DFT results

Ga2O3 in C2/m, β-gallia-type structure, axes b < c < a, β = 104°, in compression along [100], other stresses relaxed by r2SCAN -> transverse strain ε⊥ orthogonal to [010] and the load under an applied compressive strain of 10% 4.7 %, transverse strain ε⊥ orthogonal to [010] and the load under an applied compressive strain of 12% 6.7 %
molybdenum disilicide (MoSi₂) in #139, C11b-type, [100] compression, transverse and shear stresses relaxed by r2SCAN (remark: past the first instability in r2SCAN) -> transverse strain ε⊥ orthogonal to [010] and the load under an applied compressive strain of 12% 2.4 %, transverse strain ε⊥ orthogonal to [010] and the load under an applied compressive strain of 14% 3.1 %, transverse strain ε⊥ orthogonal to [010] and the load under an applied compressive strain of 15.1% 3.6 %, transverse strain ε⊥ orthogonal to [010] and the load under an applied compressive strain of 16% 4.0 %, transverse strain ε⊥ orthogonal to [010] and the load under an applied compressive strain of 16.2% 1.7 %, transverse strain ε⊥ orthogonal to [010] and the load under an applied compressive strain of 16.5% 1.5 %